Simulation summary

With r²SCAN, we obtain for an O vacancy with added 2 H near the interface of Al2O3 on Ga-terminated GaAs(001) (0.1 Å into the amorphous Al2O3 from interface 1, the upper cation-terminated (001) face of GaAs against Al2O3) (remark: one site in one model; a metastable level in HSE06; includes a wider rearrangement of the stack; the same calculation in HSE06 missed its lab check) a -1/-2 trap level above the GaAs valence band edge of 0.62 eV.